At the QSGW level, Bi2Mg2Sr [I4/mmm] shows a calculated electronic band gap of 0.43 eV. According to HSE06, Al3As3Ga4Sb4 [R3m] has a calculated electronic band gap of 0.25 eV. At the LDA level, chalcopyrite P2SnZn (ε_[110] = +1.5%, uniaxial) shows a calculated electronic band gap of 0.57 eV. As measured, unstrained P2SnZn (chalcopyrite, I-42d) has a band gap of 1.6 eV (direct, approximate value). At the GLLB-SC level, HHfN [F-43m] shows a calculated electronic band gap of 3.69 eV. At the HSEsol level, BaCaPb2Zn2 [P-3m1] shows a calculated electronic band gap of 0.00 eV. At the HSE06 level, TaC [Cmcm] (on the lattice of TaB) shows a calculated electronic band gap of 0.00 eV. At the HISS+SOC level, KTe [Pbam] (same cell size and shape as RbTe) shows a calculated electronic band gap of 1.67 eV. At the HSE06 level, AuLiPbTe2 [P2/c] shows a calculated electronic band gap of 1.28 eV.